Calculations on MgCp2 adsorbed on Si(100)-(2×1), with one OH and one H on each dimer, and every OH on the same side of the row (undissociated, 0.85 molecules/nm²) with ωB97M-V//r2SCAN+rVV10 (remark: not checked against measurements) yield an adsorption energy (negative if bound) of -0.74 eV.
With rev-vdW-DF2//r2SCAN+rVV10, we obtain for MoO2Br2 adsorbed on a full inhibitor layer of bis(dimethylamino)dimethylsilane (bound by SiMe2(NMe2)2 → SiC6H17N2* + ½ H2; 2.0 per nm²) on clean Mo(110) surface (1.54 nm² supercell) (remark: not checked against measurements; it binds more strongly between the inhibitors; the adsorbed precursor is ionized, so this holds only at about one per cell) an adsorption energy of the intact molecule, negative when bound of -1.24 eV.
With HSE06, we obtain for an N vacancy with added O near the interface of Al2O3 on GaN(0001) (in the GaN, 1.5 Å away from interface 1 with Al2O3, gallium face (0001)) (remark: one site in one model; shallow levels aren't counted) a stable charge from the valence band maximum to the conduction band minimum of GaN of 1 e.
With ωB97X-D3(BJ), we obtain for the product complex of the gas-phase protolysis Rh(acac)(cod) + HI → Rh(cod)I + Hacac (singlet; Hacac: acetylacetone (enol), acac: acetylacetonate, cod: 1,5-cyclooctadiene) a distance between the Rh and O atoms whose bond is broken in the reaction of 2.14 Å, a Rh-O Mayer bond order (bond broken by the reaction) of 0.17, a distance between the H and I atoms whose bond is broken in the reaction of 4.25 Å, a H-I Mayer bond order (bond broken by the reaction) of 0.00, a rhodium–iodine distance for the bond that the reaction forms of 2.63 Å and a rhodium-iodine bond order from Mayer analysis for the bond that the reaction forms of 0.78.
Calculations on an O atom (neighbours Zn at 1.96 Å (which has 4 O), In at 2.04 Å (4 O), In at 2.13 Å (6 O), Zn at 2.15 Å (3 O); 2.62 Å from the defect) at an O vacancy (charge 0; the missing O was bonded to 1 In, 1 Ga and 2 Zn; nearest metals Zn at 1.7 Å, Ga at 1.8 Å, Zn at 2.3 Å, In at 2.4 Å and Zn at 2.9 Å) in amorphous InGaZnO4 (cooled at 3 K/ps) with LAK with a full core hole on r2SCAN geometries (remark: such values missed their lab check; a learned potential made the glass) yield a shift in the O K-edge absorption threshold with respect to the same atom without the defect of -0.49 eV and a ΔE_centroid (O K-edge XAS, relative to the same atom without the defect) of -0.13 eV.
Calculations on the reaction Ti-O + H2 → Ti-H + H-O of one molecule with one Ti-O bond in amorphous TiO2 network (attack at the Ti of one TiO6 unit, 1.92 Å bond taken as typical, leaving O shared by 3 Ti at 102° and 160° to this bond) with PBE0-D3(BJ) on r2SCAN+rVV10 geometries (remark: a learned potential made the glass) yield a calculated gamma-point energy gap of the simulation cell before exposure to the molecule of 4.96 eV and a calculated E_g(Γ) of the cell in the reactant complex of 4.92 eV.
With HSE06, we obtain for the Mo interstitial defect inside an unsupported 2H-MoS2 monolayer with 2% in-plane biaxial tensile strain (remark: not checked against measurements) a binding energy of the free neutral atom to the sheet (positive if bound) of 1.64 eV.
With r2SCAN+rVV10//rev-vdW-DF2, we obtain for CHC(O)CF2O* → CHC(CF2)O* + O* on Cu(111) (remark: not checked against measurements) a reaction energy with each species adsorbed separately of 1.47 eV.